DFT results

Crystal  System  Functional  Remark  Thermochemical onset at 0 K [eV]
gas-phase ion-pair formation e⁻ + TaCl5(NCMe) → TaCl4(NCMe)⁺ + Cl⁻ + e⁻  NCMe: acetonitrile  B2GP-PLYP-D3(BJ)//ωB97X-D3(BJ)  not checked against measurements  6.52
dissociative electron ionisation of an isolated InFCl$_{2}$ molecule into InFCl⁺, atomic chlorine and 2 outgoing electrons  -  B2GP-PLYP-D3(BJ)//ωB97X-D3(BJ)  not checked against measurements  12.11
the gas-phase dissociative electron attachment e⁻ + ZnFI → ZnI⁻ + F  -  r2SCAN-D4//ωB97X-D3(BJ)  not checked against measurements  2.84
the gas-phase dissociative electron attachment e⁻ + HfCl4(C2H4) → HfCl3(C2H4)⁻ + Cl  -  B2GP-PLYP-D3(BJ)//ωB97X-D3(BJ)  not checked against measurements  1.80
gas-phase dissociative electron attachment e⁻ + aniline → C6H6N⁻ (SMILES [NH]c1ccccc1) + H  -  B2GP-PLYP-D3(BJ)//ωB97X-D3(BJ)  not checked against measurements  2.26
gas-phase dissociative electron attachment e⁻ + AsCl2(NHtBu) → AsCl2⁻ + NHtBu  -  B2GP-PLYP-D3(BJ)//ωB97X-D3(BJ)  not checked against measurements; a ground state's spin is unsure  1.15
gas-phase dissociative ionization e⁻ + nHexNH2 → CH3CH2CH2CH2CH2 + CH2NH2⁺ + 2 e⁻  parent molecule: hexylamine  CCSD(T)//ωB97X-D3(BJ)  -  9.72
gas-phase ion-pair formation e⁻ + GeCl(NMe2) → Ge(NMe2)⁺ + Cl⁻ + e⁻  -  PBE0-D3(BJ)//ωB97X-D3(BJ)  not checked against measurements  7.17
gas-phase dissociative ionization e⁻ + GaH(OtBu) → Ga(OtBu)⁺ + H + 2 e⁻  -  CCSD(T)//ωB97X-D3(BJ)  not checked against measurements  9.90
gas-phase dissociative electron attachment e⁻ + GeH3(SiMe3) → GeH3 + SiMe3⁻  -  ωB97M-V//ωB97X-D3(BJ)  not checked against measurements  2.35
gas-phase ion-pair formation e⁻ + PtCp(OH) → PtCp⁺ + OH⁻ + e⁻  -  r2SCAN-D4//ωB97X-D3(BJ)  not checked against measurements; a ground state's spin is unsure  9.45
gas-phase dissociative electron attachment e⁻ + B(OEt)3 → B(OEt)2⁻ + OEt  -  ωB97M-V//ωB97X-D3(BJ)  not checked against measurements; a structure keeps a stray imaginary mode  5.23